Computed values

At the r2SCAN+rVV10 on rescaled r2SCAN geometries level, the V_Al–He complex in Ni2Al3 (P-3m1) (most favorable of the nonequivalent Al sites, He surrounded by 5 Ni and 3 Al atoms) (remark: not checked against measurements; a lower form may have been missed; includes the vacancy's move to another kind of site) shows an interstitial He–vacancy binding energy without zero-point correction (positive = attractive) of 0.10 eV and a zero-point-corrected vacancy binding energy E_bind of interstitial He (ZPE from r2SCAN, positive when binding is favorable) of 0.14 eV.